Calculated properties

Within HSE06-D3(BJ)//r2SCAN+rVV10 with a ωB97M-V cluster correction, the etch step (*O)3Si(OH) + HF(g) + H2O(g) → (*O)2SiF(OH) + *OH + H2O(g) (HF breaking the Si-O back bond, with H2O as the proton's relay) on amorphous SiO2 surface with 1.4 free OH/nm² (at the Si that starts bonded to O at 1.62, O at 1.63, O at 1.65 and O at 1.66 Å, whose 1.66 Å bond breaks, 1.45 nm² cell) (remark: not checked against measurements; a lower adsorbed state, with the proton already passed, may exist; one patch of a glass that a learned potential made; one site of one small amorphous model; the surface is metastable, as it has a lower form) is found to have a co-adsorption energy of both molecules before reaction (negative if bound) of -1.10 eV.

Within HSE06-D3(BJ)//r2SCAN+rVV10 with a ωB97M-V cluster correction, the etch step (*Si)2(*SiH)SiF + HF(g) + H2O(g) → (*Si)(*SiH)SiF2 + *SiH + H2O(g) (HF breaking the Si-Si back bond, with H2O as the proton's relay; biaxially strained by +2%) on Si(100)-(2×1), with one H on each dimer atom (1.23 nm² cell) (remark: not checked against measurements) is found to have a co-adsorption energy of both molecules before reaction (negative if bound) of -0.85 eV, a reaction energy (from the separated reactants to the separated products) of -0.96 eV, a reaction energy (from the separated reactants to the adsorbed products, before desorption) of -1.32 eV and a desorption energy of the gaseous product of 0.37 eV.

Within rev-vdW-DF2//r2SCAN+rVV10, the etch step (*N)2(*NH)Si(NH2) + HF(g) + NH3(g) → (*N)(*NH)SiF(NH2) + *NH + NH3(g) (HF breaking the Si-N back bond (to *N), with NH3 as the proton's relay) on β-Si3N4(0001) with 6.0 NH2 and 6.0 NH per nm² (1.50 nm² cell) (remark: not checked against measurements) is found to have a co-adsorption energy of both molecules before reaction (negative if bound) of -1.15 eV.